Simulation summary

Calculations on intact adsorbed tBuOH on clean CoSi2(111) with the surface stacking sequence Si/Co/Si (coverage 0.91 per nm²) with r2SCAN on r2SCAN+rVV10 geometries yield a work function of the adsorbate-covered surface of 3.92 eV.
With r2SCAN on r2SCAN+rVV10 geometries, we obtain for the adsorbed product of the step NH3 → NH2* + H* (NH3 dissociates at a bond to H) on bare Pt(111) (coverage 0.94 per nm²) (remark: the program warned about the relaxation's electronic state; the product may have lower forms) a work function of the adsorbate-covered surface of 5.14 eV.
With r2SCAN on r2SCAN+rVV10 geometries, we obtain for reacted SiH2(NHtBu)2 (split into C8H20N2Si (on Ir) and 2 × H (on Ir)) on bare Ir(111) (coverage 0.63 per nm²) (remark: other products may be lower) a work function of the adsorbate-covered surface of 4.39 eV.